the gas-phase protolysis SiBr3Cl + HCl → SiBr2Cl2 + HBr by ωB97M-V//ωB97X-D3(BJ) (remark: this method missed its lab check on activation energies) → activation enthalpy at 298 K (from separated reactants, singlet path) 163.2 kJ/mol